Calculated properties

[r2SCAN+rVV10] α-cristobalite SiO2(101) with 4.9 single silanols per nm², band of the bend of CH bonded to two C and Hf (mixed with the C-C stretch of CH bonded to two C and Hf; the 4th highest in wavenumber of 6 such; 4 modes per cell) at the reacting site after the step O-H* + HfCp2Cl2 → O-Hf(C5H5)2Cl* + HCl, 1.6 nm² cell (remark: such values missed their lab check in r2SCAN+rVV10; the product may have lower forms): harmonic wavenumber (intensity-weighted mean) = 1036 cm-1, harmonic wavenumber with D in place of H = 788 cm-1
[rev-vdW-DF2] amorphous InGaZnO4 with 6.9 OH per nm², band of the O-H stretch of hydrogen-bonded OH bonded to Si (one mode per cell) at the reacting site after the step O-SiH3* + H2O → O-SiH2(OH)* + H2 (earlier: SiH3(NiPr2) binds at O-H and loses NiPr2 as HNiPr2), 1.2 nm² cell (remark: such values missed their lab check in r2SCAN+rVV10; one small patch, and a learned potential made the glass; the product may have lower forms): harmonic wavenumber = 2951 cm-1
[PBEsol] germanium (001) (clean, 2x1 reconstruction), band of the Ge-H stretch of GeH bonded to three Ge (one mode per cell) at the reacting site after the step GeH4(g) → GeH3* + H* (at the two atoms of one dimer (bare Ge and bare Ge)), slab model with a cell area of 2.6 nm² (remark: the product may have lower forms): harmonic wavenumber = 1977 cm-1
[PBEsol] (0001)-oriented α-Al2O3 with a hydroxylated surface (15.3 bridging OH sites/nm²), band of the C-H stretch of CH2 bonded to two C (the lower in wavenumber of 2 such; one mode per cell) at the reacting site after the step Ru(chd)(CO)3 → Ru(chd)(CO)2* + CO (chd = 1,3-cyclohexadiene), slab model with a cell area of 1.4 nm² (remark: such values missed their lab check in r2SCAN+rVV10; the product may have lower forms): harmonic wavenumber = 2925 cm-1
[rev-vdW-DF2] β-Si3N4(0001) with surface densities of 6.0 nm⁻² for NH2 and 6.0 nm⁻² for NH, band of the wag of NH2 bonded to Ru and Si (one mode per cell) at the reacting site after the step Ru(dmbd)(CO)3 → Ru(dmbd)(CO)2* + CO (dmbd = 2,3-dimethylbutadiene), slab model with a cell area of 1.5 nm² (remark: such values missed their lab check in r2SCAN+rVV10; the product may have lower forms): harmonic wavenumber = 935 cm-1
[r2SCAN+rVV10] pristine Ir(111) slab, band of the symmetric Ir-O stretch of O bonded to three Ir (one mode per cell) at the reacting site after the step RuO4 → RuO3* + O*, slab model with a cell area of 1.0 nm² (remark: such values missed their lab check in r2SCAN+rVV10; the product may have lower forms): harmonic wavenumber = 536 cm-1
[PBEsol] pristine Ru(0001) slab, band of the bend of CH bonded to two C and Co (mixed with the skeletal bend at CH bonded to two C and Co; the 6th highest in wavenumber of 6 such; 5 modes per cell) at the reacting site after the step CoCp(CO)2 → Co(C5H5)(CO)* + CO*, slab model with a cell area of 1.0 nm² (remark: such values missed their lab check in r2SCAN+rVV10; the product may have lower forms): harmonic wavenumber (intensity-weighted mean) = 807 cm-1
[PBEsol at r2SCAN's lattice] zinc-blende GaAs in F-43m, N on As's site next to interstitial H, charge 0, C3v symmetry, local vibrational mode: the highest of 4, mainly a stretch of N-H: harmonic wavenumber (64-site cell, one k-point) = 2853 cm-1